Simulation summary

Ge2SeTe (space group P4/mmm), at 1.5 gigapascals by r2SCAN → lowest Γ-point phonon frequency excluding acoustic modes (imaginary reported as negative) -120.3 cm-1
diindium tritelluride (In2Te3), free-standing 2D crystal, with the lattice vectors of Sb2Te3 by MACE-MPA-0 (machine-learned potential) → lowest Γ-point phonon frequency excluding acoustic modes (imaginary reported as negative) -52.36 cm-1
A15 V3Au (space group Pm-3n) by PBE → lowest Γ-point phonon frequency excluding acoustic modes (imaginary reported as negative) 81.85 cm-1
CdGeNSb (space group P3m1) by PBEsol → lowest Γ-point phonon frequency excluding acoustic modes (imaginary reported as negative) 57.59 cm-1
WTi3Si2Ta2 (space group Pm) by MACE-MPA-0 (machine-learned potential) → lowest Γ-point phonon frequency excluding acoustic modes (imaginary reported as negative) 56.61 cm-1
Sr2PdZnO4 (space group P4/mmm) by SevenNet-0 (machine-learned potential) → lowest Γ-point phonon frequency excluding acoustic modes (imaginary reported as negative) -98.98 cm-1
CoTiNiAl (space group Pmmm) by PBEsol → lowest Γ-point phonon frequency excluding acoustic modes (imaginary reported as negative) 110.3 cm-1
bismuth monochloride (BiCl) (space group C2/m) by r²SCAN+D3(BJ) → lowest Γ-point phonon frequency excluding acoustic modes (imaginary reported as negative) 30.36 cm-1
lithium bromide (LiBr), free-standing 2D crystal by PET-OMat-S (machine-learned potential) → lowest Γ-point phonon frequency excluding acoustic modes (imaginary reported as negative) 63.18 cm-1
TiWN2 (space group Pmm2) by PBEsol (remark: doubtful: differences from other cells or methods may come from unequal k-meshes, smearings or other settings) → lowest Γ-point phonon frequency excluding acoustic modes (imaginary reported as negative) 245.8 cm-1
PtAgCuNi (space group Pmmm) by EAM (force field) → lowest Γ-point phonon frequency excluding acoustic modes (imaginary reported as negative) -56.64 cm-1
Ir2Pd (space group I4/mmm) by PET-OMat-S (machine-learned potential) → lowest Γ-point phonon frequency excluding acoustic modes (imaginary reported as negative) 119.1 cm-1
hcp copper, (0001) biaxial strain, ε_∥ = +2%, ε_⊥ = 0 by PET-OMAD-S (machine-learned potential) → lowest Γ-point phonon frequency excluding acoustic modes (imaginary reported as negative) 99.31 cm-1
hcp Au (space group P63/mmc), +0.5% biaxial strain in the (11-20) plane by optB88-vdW → lowest Γ-point phonon frequency excluding acoustic modes (imaginary reported as negative) 35.11 cm-1
TiTaCN (space group P4/mmm) by WC → lowest Γ-point phonon frequency excluding acoustic modes (imaginary reported as negative) 217.7 cm-1
ScInGa2O6 (space group P-3m1), -2% biaxial strain in the (10-10) plane by PBEsol → lowest Γ-point phonon frequency excluding acoustic modes (imaginary reported as negative) 95.51 cm-1, ε_∞ (isotropic average) 4.480, directionally averaged long-wavelength refractive index 2.117
L21 Ni2MnGe by PBE → lowest Γ-point phonon frequency excluding acoustic modes (imaginary reported as negative) 131.3 cm-1
Lu4C2TeSe (space group R3m) by PET-OMAD-S (machine-learned potential) → lowest Γ-point phonon frequency excluding acoustic modes (imaginary reported as negative) -29.94 cm-1
fluorite MgF2 (space group Fm-3m) by PET-OMAD-S (machine-learned potential) → lowest Γ-point phonon frequency excluding acoustic modes (imaginary reported as negative) 255.6 cm-1
ThTiB4 (space group Cmmm), on the lattice of ThVB4 by PET-MAD-S 1.6 (machine-learned potential) → lowest Γ-point phonon frequency excluding acoustic modes (imaginary reported as negative) 133.0 cm-1
AlBN2 (space group P-6m2) by PBE+D3(BJ) → lowest Γ-point phonon frequency excluding acoustic modes (imaginary reported as negative) -54.26 cm-1
CsRbZrBr3I3 (space group C2) by PET-OMAD-S (machine-learned potential) → lowest Γ-point phonon frequency excluding acoustic modes (imaginary reported as negative) 16.90 cm-1
YCd3 (space group Fm-3m), at 2 gigapascals by r2SCAN → lowest Γ-point phonon frequency excluding acoustic modes (imaginary reported as negative) 103.3 cm-1
NiAs2 (space group C2/c), +2% uniaxial strain along [001] by PBE → lowest Γ-point phonon frequency excluding acoustic modes (imaginary reported as negative) -56.38 cm-1
β-gallium(II) selenide by PET-OMat-S+D3(BJ) (machine-learned potential) → lowest Γ-point phonon frequency excluding acoustic modes (imaginary reported as negative) 18.28 cm-1
CaZn3S4 (space group Amm2) by PBE → lowest Γ-point phonon frequency excluding acoustic modes (imaginary reported as negative) 34.09 cm-1, ε_∞ (isotropic average) 5.177, directionally averaged long-wavelength refractive index 2.275
ZrTa2C2Si (space group P-3m1) by MACE-MPA-0 (machine-learned potential) → lowest Γ-point phonon frequency excluding acoustic modes (imaginary reported as negative) 71.38 cm-1
SnSi6C (space group Cm) by PET-OMat-S (machine-learned potential) → lowest Γ-point phonon frequency excluding acoustic modes (imaginary reported as negative) 77.10 cm-1
Sr2ZrTiO6 (space group I4/m) by PBEsol → lowest Γ-point phonon frequency excluding acoustic modes (imaginary reported as negative) -34.53 cm-1, ε_∞ (isotropic average) 5.371, directionally averaged long-wavelength refractive index 2.318, n_e − n_o 0.020
Ag4CuNiSb2 (space group Pmm2) by MACE-MPA-0 (machine-learned potential) → lowest Γ-point phonon frequency excluding acoustic modes (imaginary reported as negative) 17.50 cm-1
Al3PAs2 (space group P3m1), biaxially strained by +0.5% in the (0001) plane by PBEsol → lowest Γ-point phonon frequency excluding acoustic modes (imaginary reported as negative) 65.55 cm-1, ε_∞ (isotropic average) 9.139
InGa2As2Sb (space group Imm2), biaxially strained by -1% in the (001) plane by PET-OMat-S (machine-learned potential) → lowest Γ-point phonon frequency excluding acoustic modes (imaginary reported as negative) 48.32 cm-1